bare (111)-oriented platinum surface, C atom (in CO; bonded to O, and to 3 Pt of the surface) of the adsorbed product of the step Mo(CO)6 → Mo(CO)5* + CO*, coverage 0.94 per nm² by RPBE ΔSCF on r²SCAN+rVV10 geometries (remark: its lab check passed, but had no case like this; the program warned about the relaxation's electronic state; the product may have lower forms) → E_B(C 1s) (E_F = 0, calibrated to one experimental line) 285.67 eV
bare (110)-oriented tungsten surface, C atom (in C3H9Si; bonded to 3 H and Si) of reacted SiHMe3 (split into C3H9Si (on W) and H (on W)), coverage 0.88 per nm² by RPBE ΔSCF on r²SCAN+rVV10 geometries (remark: its lab check passed, but had no case like this; other products may be lower) → E_B(C 1s) (E_F = 0, calibrated to one experimental line) 283.84 eV